{"formula": "ordered In0.875Ga0.125P", "sg": "F-43m, no. 216", "xc": "r2SCAN+rVV10", "ρ_calc [g/cm3]": 4.70, "energy relative to competing phases [meV atom⁻¹]": 14, "cohesive energy (E_coh) [eV atom⁻¹]": 3.48}
{"formula": "CaPtCd2", "sg": "Pnma", "xc": "r2SCAN meta-GGA", "current spin polarisation (positive for majority spin) [%]": 0.00, "smallest principal value of the plasma frequency tensor [eV]": 3.57, "largest plasma energy ħω_p along any direction [eV]": 4.39, "resistivity–MFP product [10⁻¹⁶ Ω m²]": 18.4, "resistivity times electron mean free path along the axis where the product is smallest [10⁻¹⁶ Ω m²]": 15.0, "resistivity–mean free path product along the least favorable axis [10⁻¹⁶ Ω m²]": 20.8}
{"formula": "O1-NiO2", "sg": "P-3m1, no. 164", "xc": "r2SCAN+U", "ρ_calc [g/cm3]": 4.89, "energy relative to competing phases [meV atom⁻¹]": 144}
{"formula": "tetragonal garnet CaGeO3", "xc": "r2SCANh", "ion-clamped dielectric constant": 3.29, "lowest optical phonon frequency at Γ [cm-1]": 96, "highest Γ-point phonon frequency including LO–TO splitting [cm-1]": 838}
{"formula": "BaLaGaO4", "sg": "P212121", "case": "(101) surface", "xc": "r2SCAN meta-GGA", "surface energy σ [J/m²]": 1.09}
{"formula": "Sc3AsTe2", "sg": "R-3m, no. 166", "xc": "linear response in LDA", "largest Stoner product": 0.50}
{"formula": "lithium titanium niobium nitride Li2Ti3NbN6", "sg": "C2/m, no. 12", "case": "gap: HSE06, wavelength: 193, period: 100, width: 30, height: 150", "xc": "r2SCAN, with independent particles", "n_film(193 nm)": 2.33, "extinction coefficient κ of the film at a wavelength of 193 nm": 2.05}
{"formula": "Cu2MgSiO5", "sg": "C2/m, no. 12", "case": "temperature: 300", "xc": "r2SCAN+U", "four-phonon contribution to the total scattering rate of heat-carrying phonons at 300 K (BTE, r2SCAN+U) [%]": 9.3, "mean free path at which the normalized cumulative κph reaches 0.5 at 300 K in r²SCAN+U BTE calculations [nm]": 56.3}
{"formula": "MnP-type PdSi", "xc": "r2SCAN with the coupling to phonons", "r2SCAN Sommerfeld coefficient [mJ/(mol K²)]": 1.60}
{"formula": "Ti5ON4", "sg": "I4/m, no. 87", "case": "(310) face", "xc": "r2SCAN meta-GGA", "surface energy σ [J/m²]": 1.50}
{"formula": "silver indium gallium sulfide Ag2InGaS4", "sg": "I-4, no. 82", "case": "temperature: 300, mass of: In, mass: 65.4", "xc": "Boltzmann equation in the hybrid HSE06, with In's mass set to 65.4", "⟨κl⟩ (300 K, BTE, HSE06, one element assigned a different mass) [W/m·K]": 1.32, "lattice thermal conductivity along the most conductive direction at 300 K from the Boltzmann transport equation (HSE06, atomic mass of one element changed) [W/m·K]": 1.35, "smallest principal value of the HSE06 BTE lattice thermal conductivity tensor at 300 K with the mass of one element artificially altered [W/m·K]": 1.27, "HSE06 BTE anisotropy factor of κ_lat (max/min over directions) at T = 300 K with the mass of one atomic species changed": 1.06, "mean lattice thermal conductivity κl at 300 K from HSE06 Boltzmann transport, with all elements monoisotopic and one assigned a different mass [W/m·K]": 1.33, "mean relative phonon linewidth at 300 K (BTE, HSE06, one element's mass changed) [%]": 3.68}
{"formula": "Ca3MgFe2(CO3)6", "sg": "P-1, no. 2", "xc": "r2SCAN+U", "compression modulus [GPa]": 100}
{"formula": "nickel gold fluoride NiAuF6", "sg": "P-1, no. 2", "xc": "Boltzmann equation in r2SCAN", "remark": "without scattering by spins", "anisotropy factor κ_lat(max)/κ_lat(min) at T = 300 K from the BTE with the r2SCAN meta-GGA": 1.47, "lattice contribution to the thermal conductivity along the least conducting axis at 300 K, calculated by solving the BTE with the r²SCAN functional [W/m·K]": 4.98, "Tr(κL)/3 (r2SCAN, T = 300 K) [W/m·K]": 5.97}
{"formula": "Li4Ni3Ti3Nb2O16", "sg": "Cm, no. 8", "xc": "r2SCAN+U", "calculated energy gap [eV]": 2.19}
{"formula": "Fe11O12", "sg": "P-1", "xc": "HSE06, on the structure from r2SCAN+U, of the electrons alone, at long wavelengths", "optical anisotropy Δn": 0.244, "RI": 2.389}
{"formula": "potassium cobalt oxide KCoO2", "sg": "P63/mmc, no. 194", "xc": "r2SCAN+U", "enthalpy of formation [eV atom⁻¹]": -1.36}